Compound, Space group, Functional, Remark, Energy of mixing from Au3In and Au3Sb in the Pmmn structure [meV/atom]
Au6InSb, Pmm2, PET-OMat-S (machine-learned potential), doubtful: the cell and its end members may not have kept one structure, 2.654